{"formula": "tetragonal ruthenium oxide RuO2", "sg": "P4_2/mnm", "case": "migration of the F interstitial, along the slowest direction, in the (001) plane", "xc": "RPBE + harmonic transition-state theory on rescaled r2SCAN geometries and vibrations", "remark": "not checked against measurements; run without spin, though r2SCAN would give the crystal moments; one saddle of the network is mostly a move of host atoms, with an assumed prefactor; an unconverged hop may be higher; a lower path may have been missed; most of the impurity would be trapped at vacancies, so a measured diffusivity would be lower", "log₁₀ D (D in m²/s) at 100 °C": -17.7, "log₁₀ D (D in m²/s) at 400 °C": -13.3, "log₁₀ D (D in m²/s) at 800 °C": -11.3, "Arrhenius activation energy Ea of diffusion at 400 °C [eV]": 0.72, "log10 D0 (D0 in m²/s, T = 400 °C)": -7.8}
{"formula": "tetragonal molybdenum silicide MoSi2", "sg": "I4/mmm", "case": "migration of the B interstitial, fastest direction: [001]", "xc": "PBEsol + harmonic transition-state theory on rescaled r2SCAN geometries and vibrations", "remark": "not checked against measurements; most of the impurity would be trapped at vacancies, so a measured diffusivity would be lower", "log₁₀ D (D in m²/s) at 100 °C": -35.5, "log₁₀ D (D in m²/s) at 400 °C": -22.3, "log₁₀ D (D in m²/s) at 800 °C": -16.2, "Arrhenius activation energy Ea of diffusion at 400 °C [eV]": 2.18, "log10 D0 (D0 in m²/s, T = 400 °C)": -6.0}
{"formula": "orthorhombic titanium silicide TiSi2", "sg": "Fddd", "case": "migration of the S interstitial, along [001], the direction of fastest diffusion (a ≤ b ≤ c), at the energy minimum S displaces one Si atom and sits on its lattice site", "xc": "r2SCAN + harmonic transition-state theory", "remark": "not checked against measurements; the lowest interstitial has a host atom off its site, which may take a high barrier to reach; most of the impurity would be trapped at vacancies, so a measured diffusivity would be lower", "log₁₀ D (D in m²/s) at 800 °C": -12.7, "log10 D0 (D0 in m²/s, T = 400 °C)": -6.9}
{"formula": "tetragonal titanium aluminum nitride TiAlN2", "sg": "I4_1/amd", "case": "migration of the B interstitial, migrating boron ejects and replaces a lattice nitrogen atom, in the [001] direction, where transport is slowest", "xc": "r2SCAN+rVV10 + harmonic transition-state theory on rescaled r2SCAN geometries and vibrations", "remark": "not checked against measurements; most of the impurity would be trapped at vacancies, so a measured diffusivity would be lower", "log₁₀ D (D in m²/s) at 100 °C": -18.3, "log₁₀ D (D in m²/s) at 400 °C": -12.7, "log₁₀ D (D in m²/s) at 800 °C": -10.2, "Arrhenius activation energy Ea of diffusion at 400 °C [eV]": 0.92, "log10 D0 (D0 in m²/s, T = 400 °C)": -5.9}
{"formula": "cubic ruthenium silicide RuSi", "sg": "Pm-3m", "case": "migration of the I interstitial, at the energy minimum I displaces one Si atom and sits on its lattice site", "xc": "r2SCAN + harmonic transition-state theory", "remark": "not checked against measurements; the small cell strains the interstitial, raising its energy; the small cell strains the saddle, raising its energy; one saddle of the network is mostly a move of host atoms, with an assumed prefactor; most of the impurity would be trapped at vacancies, so a measured diffusivity would be lower", "log₁₀ D (D in m²/s) at 100 °C": -32.0, "log₁₀ D (D in m²/s) at 400 °C": -21.1, "log₁₀ D (D in m²/s) at 800 °C": -16.1, "Arrhenius activation energy Ea of diffusion at 400 °C [eV]": 1.80, "log10 D0 (D0 in m²/s, T = 400 °C)": -7.7}
{"formula": "VN", "sg": "P-6m2", "case": "Cl migration by the interstitial mechanism, at rest Cl takes a site of N and pushes that atom out, in the slowest direction, within the (001) plane", "xc": "RPBE + harmonic transition-state theory on rescaled r2SCAN geometries and vibrations", "remark": "not checked against measurements; the lowest interstitial has a host atom off its site, which may take a high barrier to reach; in the undisturbed crystal it would dissolve less, bind to vacancies much more strongly and perhaps move faster; the small cell strains the interstitial, raising its energy; the small cell strains the saddle, raising its energy; one saddle of the network is mostly a move of host atoms, with an assumed prefactor; a lower path may have been missed; most of the impurity would be trapped at vacancies, so a measured diffusivity would be lower", "log₁₀ D (D in m²/s) at 100 °C": -72.0, "log₁₀ D (D in m²/s) at 400 °C": -42.8, "log₁₀ D (D in m²/s) at 800 °C": -29.3, "Arrhenius activation energy Ea of diffusion at 400 °C [eV]": 4.84, "log10 D0 (D0 in m²/s, T = 400 °C)": -6.6}
{"formula": "hexagonal Re", "sg": "P6_3/mmc", "case": "migration of the O interstitial, along the slowest direction, in the (001) plane", "xc": "RPBE + harmonic transition-state theory on rescaled r2SCAN geometries and vibrations", "remark": "the same calculation in r2SCAN missed its lab check on diffusivities; reaching this path from the most stable site may cost more", "log₁₀ D (D in m²/s) at 100 °C": -25.2, "log₁₀ D (D in m²/s) at 400 °C": -16.7, "log₁₀ D (D in m²/s) at 800 °C": -12.8, "Arrhenius activation energy Ea of diffusion at 400 °C [eV]": 1.42, "log10 D0 (D0 in m²/s, T = 400 °C)": -6.1}